Computed values

formula  space group  method  remark  ΔEf [eV per atom]
Ca₂Co₂Ge₂C  #12  PET-OMat-S (machine-learned potential)  -  -0.43
CeZn₂GaAl  #44  DFT (r2SCAN)  -  -0.50
NbTi₃C₄  #47  SCAN  doubtful: it includes the strain energy of another functional's geometry  -0.95
Pb2CdSn3Te6  C2/m  hybrid DFT (HSE06)  -  -0.35